1. amorphous InGaZnO4 of low density (5.53 g/cm³), O atom (bonded to 2 Ga and 1 Zn; 2.88 Å from the defect) at an O vacancy holding one H (charge +1; as H on metal; the missing O was bonded to 1 In, 1 Ga and 1 Zn; nearest metals Ga at 1.7 Å, Zn at 2.0 Å, In at 2.3 Å, Ga at 2.8 Å and Ga at 3.3 Å): r²SCAN (remark: not checked against measurements; a learned potential made the glass; includes a lasting rearrangement of the glass; without the cell's charged background, about 0.2 eV higher per unit of positive charge; with the core hole its sign may differ) initial-state contribution to the O 1s binding energy shift from the average over O atoms in the defect-free film 0.54 eV, initial-state O 1s core-level binding energy shift relative to the same atom in the defect-free structure 0.15 eV